r2SCAN+rVV10 run on TiSi₂O₆ [C2] finished: net magnetic moment μ = 0.00 μB per atom
r2SCAN run on Fe₅Zn₃ [Cmmm] (remark: the magnetic order is undecided) finished: net magnetic moment μ = 1.69 μB per atom
HSE06 run on KIO₄ (potassium periodate) [I4₁/a] finished: net magnetic moment μ = 0.00 μB per atom
HSE06 run on WN2 [P6422] finished: net magnetic moment μ = 0.00 μB per atom
r2SCAN run on Na₃BiZn₂O₆ [C2/m] finished: net magnetic moment μ = 0.00 μB per atom
r2SCAN+rVV10 run on Zr2Sb2H [P-4m2] finished: net magnetic moment μ = 0.00 μB per atom
r2SCAN run on Ni₇Cu₃ [R3̄m] (remark: the magnetic order is undecided) finished: net magnetic moment μ = 0.00 μB per atom [lab value: Cu0.3Ni0.7 (alloy): saturation moment per atom 0.17 μB (150 K, 23.4 nm thick film, at 4.5 kOe, polarized neutron reflectometry)]
r2SCAN run on Ba₇Sr₈YO₂(O₂)₁₅ [P1] (remark: the magnetic order is undecided) finished: net magnetic moment μ = 0.02 μB per atom
r2SCAN run on DyVO₄ (dysprosium vanadate) [I4₁/amd] (remark: 4f moments left out) finished: net magnetic moment μ = 0.00 μB per atom
r2SCAN run on Sc₃Te [Cmcm] (remark: the magnetic order is undecided) finished: net magnetic moment μ = 0.24 μB per atom
r2SCAN run on Sc₆SeO₁₂ [R3̄] finished: net magnetic moment μ = 0.00 μB per atom
HSE06 run on AlTaO₄ (aluminum tantalate) [P2/c] finished: net magnetic moment μ = 0.00 μB per atom
r2SCAN+rVV10 run on Cd₄SiSe₆ [Cc] finished: net magnetic moment μ = 0.00 μB per atom
r2SCAN+rVV10 run on CaIn₂ [P6₃/mmc] finished: net magnetic moment μ = 0.00 μB per atom
r2SCAN+rVV10 run on ordered HgTe₀.₂₅S₀.₇₅ [Pmn2₁] finished: net magnetic moment μ = 0.00 μB per atom
r2SCAN run on Cu₁₆Zn₈Sn₇MoS₃₂ [I4̄] (remark: the magnetic order is undecided) finished: net magnetic moment μ = 0.03 μB per atom
HSE06 run on Ba₂CuScO₄ [P4/mmm] finished: net magnetic moment μ = 0.00 μB per atom
r2SCAN+rVV10 run on La₃Co₂TlSn₆ [Cmmm] (remark: the magnetic order is undecided) finished: net magnetic moment μ = 0.13 μB per atom
r2SCAN+rVV10 run on CaScSb [P4/nmm] (remark: the magnetic order is undecided) finished: net magnetic moment μ = 0.00 μB per atom
r2SCAN run on BaAgIn₄ [Cmcm] finished: net magnetic moment μ = 0.00 μB per atom
r2SCAN+rVV10 run on ThReB₄ [Cmmm] finished: net magnetic moment μ = 0.00 μB per atom
rev-vdW-DF2 run on InSbSe [Pm] finished: net magnetic moment μ = 0.00 μB per atom
HSE06 run on ZnBe2Te3 [Imm2] finished: net magnetic moment μ = 0.00 μB per atom
r2SCAN+rVV10 run on Ra₅Nb₄O₁₅ [P3̄m1] finished: net magnetic moment μ = 0.00 μB per atom